Calculated properties

oxidation of the Si–Ge bond in Si(OSiH3)2(GeH3)-GeH3 (a cluster model of native-oxide-covered SiGe) by aqueous peracetic acid, 3 additional explicit water molecules, 1 M etchant, stepwise oxidation | LC-ωPBE-D3(BJ)/SMD//B3LYP-D4 (remark: this method missed its lab check) | Gibbs energy of the reactant complex relative to the separated reactants (25 °C): 23.5 kJ/mol | Gibbs energy of the intermediate relative to the separated reactants (adduct, 25 °C): 64.1 kJ/mol | Gibbs energy of the second transition state relative to the separated reactants (Ge-O forms, Si-Ge breaks, O-O breaks and 2 H transfers, 25 °C): 94.4 kJ/mol | Gibbs energy of the product complex relative to the separated reactants (25 °C): -449.9 kJ/mol
otherwise H-covered 4H-SiC(0001) with bilayer steps, reaction Al(CH3)3(g) → Al(CH3)2* + CH3* (dissociative adsorption) at two neighbouring atoms of a step's edge (bare C and bare C), 2.62 nm² cell | rev-vdW-DF2//r²SCAN+rVV10 (remark: r2SCAN+rVV10 missed its lab check on barriers; a barrierless path may exist; a lower path may exist; a spin crossing wasn't calculated; its electronic state is in doubt) | activation barrier (from the adsorbed state): 0.80 eV | transition-state energy (relative to the separated reactants): 0.34 eV | reverse barrier: 3.64 eV | overall barrier (largest rise from any state to a later one): 0.80 eV
gaseous P(CF3)3⁺, doublet, cation of: tris(trifluoromethyl)phosphine | ωB97X-D3(BJ) | P-C distance (center to ligand): 1.923 Å | C-P-C angle: 110 degrees
fluorinated α-Al2O3(0001) with 15.3 F/nm², reaction Al(CH3)3* → Al vacancy + Al(CH3)3(g) at a top Al atom (originally bonded to 3 O and 3 F), simulation cell with a 1.37 nm² cross-section parallel to the surface | ωB97M-V//r²SCAN+rVV10 (remark: not checked against measurements) | desorption energy of the etch product: 0.75 eV
aqueous cleavage of the Si-H bond of SiH(SiH3)2-H (a cluster model of silicon) by HF with acetic acid, with 3 extra water molecules treated explicitly, 1 mol L⁻¹ preassembled etchant, via an associative pathway | PBE0-D3(BJ)/SMD//B3LYP-D4 (remark: this method missed its lab check) | Gibbs energy of the reactant complex relative to the separated reactants (25 °C): 30.6 kJ/mol | Gibbs energy of the intermediate relative to the separated reactants (adduct, 25 °C): 84.9 kJ/mol | Gibbs energy of the product complex relative to the separated reactants (25 °C): -14.8 kJ/mol
ordered In0.75Al0.25As [P-43m], ruthenium in an interstitial position (Ru_i), chemically ordered alloy, elemental reservoirs (Δμi = 0 for all species) | HSE06 (remark: a lower state may be missing; a hybrid suits this metal reservoir poorly; not checked against measurements) | formation energy with Fermi level in mid gap: 2.29 eV | most stable charge with Fermi level in mid gap: 1 e | formation energy with Fermi level at valence band top (charge +2): 1.48 eV | formation energy with Fermi level at valence band top (charge +1): 1.78 eV | formation energy with Fermi level at valence band top (charge 0): 2.45 eV
one Ne atom on free-standing monolayer h-BN with a six-atom hole (one ring) whose 6 rim atoms each carry one H | transition-state theory on r²SCAN+rVV10 (remark: not checked against measurements; rough, by a factor of ten or more; no tunnelling) | log10 of the rate of crossing the barrier through the sheet in s⁻¹ (per opening, from the gas at 1 bar, 25 °C): -5.4 | log10 of the prefactor for crossing the barrier through the sheet in s⁻¹ (per opening, from the gas at 1 bar, 25 °C): 6.1 | log10 of the rate of crossing the barrier through the sheet in s⁻¹ (per opening, from the gas at 1 bar, 400 °C): 1.2 | log10 of the prefactor for crossing the barrier through the sheet in s⁻¹ (per opening, from the gas at 1 bar, 400 °C): 6.3
gas-phase reaction ZrCl4 + H2O → ZrCl3(OH) + HCl | r²SCAN-D4//PBE0-D3(BJ) (remark: not checked against measurements; the saddle lies below the separated products; the barrier from the reactants' complex may be much higher) | activation enthalpy at 298 K (one step, from separated reactants): 7.0 kJ/mol